DFT results

We ran MACE-MPA-0 (machine-learned potential) on cubic Pb3SnO (Pm-3m) and found that its cell volume per atom is 26.1 Å³ per atom.
We ran EAM (force field) on rhombohedral Co5Pt2Ni (R3m) and found that its cell volume per atom is 12.1 Å³ per atom.